Simulation summary

With r2SCAN+rVV10, we obtain for a surface Ru atom (bonded to 9 Ru, and to O of the adsorbate; level with the adsorbate-free surface's top heavy atom; one of 5 alike) beside reacted RuO4 (split into O2Ru (on Ru) and 2 × O (on Ru)) on bare Ru(0001) slab (coverage 0.99 per nm²) (remark: other products may be lower) a shortest bond length Ru-Ru of 2.56 Å, a longest bond length Ru-Ru of 2.86 Å and a bond length Ru-O (to the adsorbate) of 1.97 Å.
Calculations on a free-standing (101) film of 8 cation layers cut from polar orthorhombic (Pca21) ZrO2 (polar axis c, with 4 H2O taken up on each face per 37 Å² cell) with r2SCAN on r2SCAN+rVV10 geometries (remark: not checked against measurements) yield an energy of the crystal that it was cut from relative to the bulk monoclinic (P21/c) phase of 50.0 meV per cation.
Calculations on yttrium and niobium co-doped ZrO<sub>2</sub>, antipolar orthorhombic phase (Pbca), at 12.5% and 12.5% of cation sites, respectively (stress-free, one quasi-random Zr24Y4Nb4O64 cell) with HSE06 on r2SCAN+rVV10 geometries (remark: not checked against measurements) yield a calculated band gap (counting any defect levels) of 4.48 eV.
Calculations on tetragonal P42/nmc Hf<sub>0.5</sub>Zr<sub>0.5</sub>O<sub>2</sub> with Be substituting 3.12% of the cation sites and charge-compensating vacancies on 1.56% of the O sites (clamped to the polar phase's (001) plane at -2% biaxial strain, in its own lowest orientation, one quasi-random Zr16Hf15BeO63 cell) with PBEsol (remark: the same calculation in r2SCAN+rVV10 missed its lab check) yield a mean static permittivity (at fixed strain) of 40.5, a static permittivity normal to the film (at fixed strain, with its fourfold axis in the film's plane) of 53.5, a lowest principal static permittivity (at fixed strain) of 20.1, a middle principal static permittivity (at fixed strain) of 41.8 and a highest principal static permittivity (at fixed strain) of 59.5.